DFT results

Formula & Space group & Case & Functional & Result \\
\hline
Na4RaP2 (sodium radium phosphide) & R-3m & -2% uniaxial strain along [1-100] & HSE06 & lattice constant a 4.844 Å; lattice constant c 26.41 Å; density 3.482 g/cm³; mean distance to the nearest neighbour 2.944 Å; shortest distance from Ra to its first shell of neighbours 3.520 Å; longest distance from Ra to its first shell of neighbours 3.697 Å \\
zirconium ditelluride & R-3m & +2.4% uniaxial strain along [11-20] & HSE06+D3(BJ) & lowest optical phonon at the zone centre (negative if imaginary) 104.8 cm⁻¹ \\